Computed values

Calculations on a Sb atom (in C8H24GeO2SbSi2; bonded to Ge and 2 Si) of the adsorbed product of the step O-Ge(OMe)3* + Sb(SiMe3)3 → O-Ge(OMe)2(Sb(SiMe3)2)* + SiMe3(OMe) (earlier: Ge(OMe)4 binds at O-H and loses OMe as MeOH) on hydroxylated α-cristobalite SiO2(101) (single silanols, 4.9 OH/nm²) (coverage 0.61 per nm²) with HSE06 ΔSCF on r2SCAN+rVV10 geometries (remark: its lab check passed, but had no case like this; its calibration, in a metal, may not carry over; the product may have lower forms; less sure, as electrons probably drifted into a level that the hole pulls down) yield a Sb 3d5/2 core-level binding energy (CLBE, from the surface's pre-adsorption vacuum level, aligned to one measured peak) of 534.08 eV.

With ωB97M-V/C-PCM//B3LYP-D4, we obtain for the attack of HF2⁻, accompanied by NH4⁺, that cleaves the W–O bond of WO2(OH)-OWO2OH (a molecular model of WO3) in water (3 further explicit waters, etchant at 1 mol/L, its parts already together, a path on which the metal first binds the new group) (remark: this method missed its lab check; the vibrations don't confirm a saddle; the metal has fewer neighbors than in many solids, so may react far more easily than its film; the metal may hold too few waters; ωB97M-V's barriers on metals are below measured ones; forms with a further bridge, which can be much lower, were left out) a lg(k/s⁻¹) per bond from Eyring theory at 25 °C and c(preassociated etchant) = 1 mol/L of 1.9.

With PBE0-D3(BJ) on r2SCAN+rVV10 geometries, we obtain for the reaction Ta-N + H2 → Ta-H + H-N of one molecule with one Ta-N bond in amorphous-phase Ta3N5 (at one 2.2 Å bond picked for a low transition state, with the attacked Ta bonded to 6 N, and the leaving N to 4 Ta at angles of 96°, 98° and 160° to the bond) (remark: the same calculation in r2SCAN+rVV10 missed its lab check on reaction energies; a learned potential made the glass; other bonds change too; the search is unsure in glasses with a metal; the attacked bond doesn't fully break) an E(product) − E(empty glass) − E(free molecule) of -0.32 eV.

Calculations on a surface Hf atom (bonded to 6 O; 0.9 Å below the adsorbate-free surface's top heavy atom) beside reacted H2O2 (split into HO2 (on Hf) and H (on O)) on bare monoclinic-phase HfO2 (001) substrate (coverage 0.95 per nm²) with HSE06 ΔSCF on r2SCAN+rVV10 geometries (remark: its lab check passed, but had no case like this; the surface is metastable, as it has a lower form; other products may be lower; less sure for a transition metal in a compound) yield a Hf 4f7/2 core-level shift with respect to the substrate line of 0.05 eV.

With r2SCAN + T-matrix and Boltzmann transport, we obtain for interstitial As in β-Ga2O3 (C2/m) (charge +5, no free-carrier scattering, 1e20 defects/cm³, averaged over directions) (remark: this method missed its lab check on dopants that give free carriers; the defect's scattering is probably a little low) a κ_lat at room temperature with boundary scattering (L = 20 nm) of 4.01 W/(m K), a κ_lat at room temperature with boundary scattering (L = 100 nm) of 5.85 W/(m K) and a κ_lat at room temperature with boundary scattering (L = 1000 nm) of 8.97 W/(m K).

Calculations on an O atom (neighbours Ga at 1.84 Å (which has 4 O), Zn at 1.96 Å (3 O), Zn at 2.09 Å (5 O), Zn at 2.23 Å (4 O); 2.83 Å from the defect) at an O vacancy holding one H (charge +1; as H on metal; the missing O was bonded to 1 Ga and 3 Zn; nearest metals Ga at 1.8 Å, Zn at 2.0 Å, Zn at 2.3 Å, Zn at 2.8 Å and Ga at 3.4 Å) in amorphous mixed oxide of indium, gallium and zinc in the atomic proportions 1:3:6 with r²SCAN (remark: not checked against measurements; a learned potential made the glass; without the cell's charged background, about 0.2 eV higher per unit of positive charge; with the core hole its sign may differ) yield an initial-state O 1s core-level shift (CLS) from the mean O binding energy in the defect-free film of 0.04 eV and an initial-state contribution to the O 1s binding energy shift, referenced to the same atom with no defect present of 0.48 eV.

Calculations on chlorine incorporated on the oxygen sublattice adjacent to carbon incorporated on the oxygen sublattice (Cl_O–C_O) in m-zirconia (charge 0, spin 1/2, on the O site with 4 Zr at a mean 2.21 Å and the O site with 3 Zr at a mean 2.09 Å, about C1 symmetry, nucleus: Zr with 5 O at 2.06 to 2.26 Å, 1 C at 2.31 Å and 1 Cl at 2.43 Å, 2.31 Å from the atom with the most spin) with PBEsol on HSE06 geometries (remark: this charge is never the stable one; the isotropic part lacks core polarization) yield an anisotropic component (A∥ − A_iso)/2 of the ⁹¹Zr hyperfine tensor of -3.82 MHz.

Calculations on interstitial Cr at the coherent twin boundary on (111) in Ge (Fd-3m) (charge +1) with r2SCAN (VASP) (remark: not checked against measurements) yield a segregation energy at the lowest-energy site in the fault (negative = bound) of -0.071 eV.